First-principles data

## bare monoclinic ZrO2(-111), Si atom (bonded to 3 C and Cl) of intact adsorbed SiMe3Cl, coverage 0.75 per nm²
r²SCAN+rVV10 results
remark: at best metastable, as a reacted form is lower
shortest Si-C bond distance: 1.85 Å
d_max(Si–C): 1.86 Å
d_Si-Cl: 2.13 Å
height above the topmost non-hydrogen atom of the adsorbate-free surface: 2.8 Å

## bare amorphous InGaZnO4, Si atom (in C3H9Si; bonded to 3 C, and to O of the surface) of reacted SiMe3Cl (split into C3H9Si (on O) and Cl (on Zn)), coverage 0.86 per nm²
r²SCAN+rVV10 results
remark: one small patch, and a learned potential made the glass; other products may be lower
shortest Si-C bond distance: 1.85 Å
d_max(Si–C): 1.86 Å
Si–O bond length to the surface: 1.70 Å
height above the topmost non-hydrogen atom of the adsorbate-free surface: 0.9 Å

## clean AlN(10-10), Si atom (bonded to 3 C and Cl) of intact adsorbed SiMe3Cl, coverage 1.08 per nm²
r²SCAN+rVV10 results
remark: at best metastable, as a reacted form is lower
shortest Si-C bond distance: 1.85 Å
d_max(Si–C): 1.86 Å
d_Si-Cl: 2.17 Å
height above the topmost non-hydrogen atom of the adsorbate-free surface: 3.5 Å

## hydroxylated wurtzite ZnO(0001) surface with 5.6 OH per nm² in bridge sites, Si atom (in C3H9Si; bonded to 3 C, and to O of the surface) of reacted SiMe3Cl (split into C3H9Si (on O) and Cl (on Zn)), coverage 0.92 per nm²
r²SCAN+rVV10 results
remark: the slab has an unscreened polarization field; other products may be lower
shortest Si-C bond distance: 1.87 Å
d_max(Si–C): 1.88 Å
Si–O bond length to the surface: 1.62 Å
height above the topmost non-hydrogen atom of the adsorbate-free surface: 2.0 Å

## Si-face 4H-SiC(0001) with 1 ML of H in on-top sites, surface Si atom (bonded to 3 C, and to O and Ru of the adsorbate; 0.1 Å above the adsorbate-free surface's top heavy atom; one of 2 alike) beside reacted RuO4 (split into ORu (on C and Si) and 3 × OH (with H from the slab, on Si)), coverage 1.02 per nm²
r²SCAN+rVV10 results
remark: other products may be lower
shortest Si-C bond distance: 1.87 Å
d_max(Si–C): 2.00 Å
Si–O bond length to the adsorbate: 1.76 Å
Si–Ru bond length to the adsorbate: 2.33 Å

## Ru(0001), with a quarter layer of O in hcp hollows (2×2), Si atom (bonded to 4 C) of intact adsorbed SiMe4, coverage 0.99 per nm²
r²SCAN+rVV10 results
shortest Si-C bond distance: 1.87 Å
d_max(Si–C): 1.90 Å
height above the topmost non-hydrogen atom of the adsorbate-free surface: 3.0 Å

## clean MgO(100), Si atom (in C3H9Si; bonded to 3 C, and to O of the surface) of the adsorbed product of the step SiMe3(NMe2) → SiMe3* + NMe2*, coverage 0.71 per nm²
r²SCAN+rVV10 results
remark: the product may have lower forms
shortest Si-C bond distance: 1.87 Å
d_max(Si–C): 1.91 Å
Si–O bond length to the surface: 1.70 Å
height above the topmost non-hydrogen atom of the adsorbate-free surface: 2.2 Å

## Mo(110), with half a layer of O in threefold hollows (2×1), Si atom (bonded to 2 C and 2 N, and to O of the surface) of intact adsorbed SiMe2(NMe2)2, coverage 0.89 per nm²
r²SCAN+rVV10 results
shortest Si-C bond distance: 1.88 Å
d_max(Si–C): 1.91 Å
shortest Si-N bond distance: 1.92 Å
d_max(Si–N): 1.93 Å
Si–O bond length to the surface: 1.91 Å
height above the topmost non-hydrogen atom of the adsorbate-free surface: 1.9 Å

## (101) surface of α-cristobalite SiO2 with a single-silanol density of 4.9 nm⁻², Si atom (in C3H8Si; bonded to 3 C, and to O of the surface) of the adsorbed product of the step O-SiMe3* + H → O-SiMe2(CH2)* + H2 (earlier: SiMe3(NMe2) binds at O-H and loses NMe2 as HNMe2), coverage 0.61 per nm²
r²SCAN+rVV10 results
remark: the product may have lower forms
shortest Si-C bond distance: 1.85 Å
d_max(Si–C): 1.86 Å
Si–O bond length to the surface: 1.65 Å
height above the topmost non-hydrogen atom of the adsorbate-free surface: 1.3 Å

## bare Co(0001) slab, Si atom (in C3H9Si; bonded to 3 C, and to 3 Co of the surface) of reacted SiHMe3 (split into C3H9Si (on Co) and H (on Co)), coverage 1.19 per nm²
r²SCAN+rVV10 results
remark: other products may be lower
shortest Si-C bond distance: 1.89 Å
d_max(Si–C): 1.90 Å
shortest Si(adsorbate)–Co(surface) bond length: 2.51 Å
max. Si-Co bond length (adsorbate-substrate): 2.73 Å
height above the topmost non-hydrogen atom of the adsorbate-free surface: 2.3 Å

## OH-terminated m-HfO2(-111) (terminal OH: 2.3 nm⁻², bridging OH: 2.3 nm⁻²), Si atom (in C3H9Si; bonded to 3 C, and to O of the surface) of reacted SiMe3(OMe) (split into C3H9Si (on O) and CH3O (on Hf)), coverage 0.76 per nm²
r²SCAN+rVV10 results
remark: other products may be lower
shortest Si-C bond distance: 1.85 Å
d_max(Si–C): 1.86 Å
Si–O bond length to the surface: 1.69 Å
height above the topmost non-hydrogen atom of the adsorbate-free surface: 2.0 Å

## hydroxylated β-Ga2O3(010) at a terminal OH coverage of 5.8 nm⁻² and a bridging OH coverage of 5.8 nm⁻², Si atom (in C3H9Si; bonded to 3 C, and to O of the surface) of the adsorbed product of the step O-H* + SiMe3(NMe2) → O-SiMe3* + HNMe2, coverage 0.73 per nm²
r²SCAN+rVV10 results
remark: the product may have lower forms
shortest Si-C bond distance: 1.86 Å
d_max(Si–C): 1.87 Å
Si–O bond length to the surface: 1.66 Å
height above the topmost non-hydrogen atom of the adsorbate-free surface: 1.1 Å